compound  symmetry  system  functional  remark  γ_surf [J/m2]
InGa4Al  No. 12  (010)-oriented surface, t_film = 9.6 Å  HSE06  doubtful: it includes the strain energy of another functional's geometry  0.42
Pt5Zn4Ga  No. 123  (101)-oriented surface, t_film = 11.2 Å  HISS  doubtful: it includes the strain energy of another functional's geometry  1.83
SrRuGe3  No. 107  (100)-oriented surface, t_film = 11.1 Å  MACE-MPA-0 (machine-learned potential)  -  0.81
BaCa2Br6  P-31m  (11-20) surface, 7.4 Å film  r2SCAN+D3(BJ)+SOC  doubtful: it includes the strain energy of another functional's geometry  0.29
PtAuBi2  R-3m  (11-20) surface, 8.0 Å film  PET-OMAD-S (machine-learned potential)  -  0.62
RaCd2As2  No. 164  (11-20)-oriented surface, t_film = 9.1 Å  PET-MAD-S 1.6 (machine-learned potential)  -  0.55
In6Al7  R-3m  (10-11) surface, 9.5 Å film  mBEEF  doubtful: it includes the strain energy of another functional's geometry  0.55
alpha″-Fe8N  -  (101)-oriented surface, t_film = 12.4 Å  MACE-MPA-0 (machine-learned potential)  -  2.43
Zr3Fe2Au  No. 123  (101)-oriented surface, t_film = 11.8 Å  MACE-MPA-0 (machine-learned potential)  -  1.83
Ag2MnCr2S6  No. 12  (010)-oriented surface, t_film = 15.4 Å  HSE06  -  0.61
Sc2PBi  P63/mmc  (11-20) surface, 3.8 Å film  PBEsol  -  0.99
Mg5Ni  P4/mmm  (101) surface, 9.0 Å film  PBEsol  -  0.90
Sc4FeGa3  No. 123  (110)-oriented surface, t_film = 9.1 Å  HSE06  doubtful: it includes the strain energy of another functional's geometry  1.01
BaSrPdAl  No. 160  (11-20)-oriented surface, t_film = 6.6 Å  r2SCAN  -  0.59
RhAl2  No. 189  (10-10)-oriented surface, t_film = 12.3 Å  r2SCAN+SOC  -  1.86
LaRhPdP2  No. 129  (100)-oriented surface, t_film = 8.4 Å  TM  doubtful: it includes the strain energy of another functional's geometry  1.45
SrCo2Ga5  No. 71  (100)-oriented surface, t_film = 7.9 Å  HSE06  doubtful: it includes the strain energy of another functional's geometry  1.26
BaRh2Zn2  I4/mmm  (100) surface, 11.2 Å film  vdW-DF3-opt2  doubtful: it includes the strain energy of another functional's geometry  1.16
YAgSe2  No. 19  (001)-oriented surface, t_film = 6.8 Å  PBEsol  -  0.47
IrNi  No. 141  (001)-oriented surface, t_film = 5.6 Å  PBEsol  -  3.27
TaNb2W3  No. 123  (101)-oriented surface, t_film = 12.2 Å  r2SCAN+SOC  -  3.40
HPbOI  Pnma  (010) surface, 4.2 Å film  PBEsol  -  0.20
YBiO3  No. 148  (0001)-oriented surface, t_film = 14.8 Å  r2SCAN  -  1.21
D019 Ti3Sn  No. 194  (10-11)-oriented surface, t_film = 10.3 Å  PBEsol  -  2.06
Ti3TaCoAl5  No. 99  (110)-oriented surface, t_film = 5.9 Å  EAM (force field)  -  1.20
BaGa3Al  I4mm  (100) surface, 13.6 Å film  PBEsol  -  0.82
Rh2NiIn3  No. 164  (10-10)-oriented surface, t_film = 7.8 Å  r2SCAN  -  1.27
RhCoZnAl  No. 216  (110)-oriented surface, t_film = 8.2 Å  SevenNet-l3i5 (machine-learned potential)  -  1.65
PbAl2TiO6  No. 15  (001)-oriented surface, t_film = 5.5 Å  MACE-MPA-0 (machine-learned potential)  -  0.59
scheelite-type scandium vanadate  No. 88  (101)-oriented surface, t_film = 13.2 Å  PBEsol  -  0.83
Mg2GaAl2  No. 10  (001)-oriented surface, t_film = 20.7 Å  MS-B86bl  -  0.94
Sr4Mg3Al  No. 123  (110)-oriented surface, t_film = 14.3 Å  PBEsol  -  0.57